First-principles data

* monoclinic KAg2SnF8 in P2/m: r2SCAN cell volume per atom 15.5 Å³/atom
* tetragonal La2Ir3AuGa4 in P-4m2: r2SCAN G 22.8 GPa, Young's modulus of elasticity 64.8 GPa, Poisson ratio 0.42, density 11.5 g cm⁻³, inverse volume compressibility 131 GPa, universal anisotropy index (5G_V/GR + KV/KR − 6) 2.1
* RbMgRhCl6 in P312: r²SCAN+SOC valence-band spin-splitting energy 52 meV, spin-splitting coefficient αVB 0.15 eV Å, magnitude of the conduction-band spin splitting 4 meV
* zinc-blende cadmium(II) sulfide: r2SCAN number of 4d electrons per cadmium atom in filled states 10, occupied Cd 4d band center relative to the valence band maximum -7.54 eV, number of 3p electrons per sulfur atom in filled states 5.2, occupied S 3p band center relative to the valence band maximum -1.96 eV